Compound	System	Theory	Remark	Log10 of the forward rate constant in s⁻¹ (200 °C)	Log10 of the forward rate constant in s⁻¹ (300 °C)	Log10 of the forward rate constant in s⁻¹ (400 °C)	Log10 of the backward rate constant in s⁻¹ (300 °C, per site at unit coverages)
the reaction HCOOH* → CHOH* + O* on Ir(111) precovered with 1.9 acac per nm²	1.61 nm² cell, acac: acetylacetonate	harmonic transition-state theory on optB88-vdW//rev-vdW-DF2	the same calculation in rev-vdW-DF2 missed its lab check on clean surfaces' barriers	1.6	3.4	4.6	6.8